DFT results

* Y2NiF8 (C2/m, #12): r²SCAN+U electron mass (along b) 3.6 m_e